DFT results

cubic carbon (C) (space group Fd-3m, cubic), nickel on a lattice site, charge -2, spin 1, about C3v symmetry, nucleus: Ni with 4 C at 1.77 to 1.78 Å, part of the defect and with the most spin by HSE (remark: transition-metal guests' couplings missed their lab check; much of the isotropic part may be the PAW potential's error; the orbital term is left out, and may be large) => A_iso(⁶¹Ni) 25.5 MHz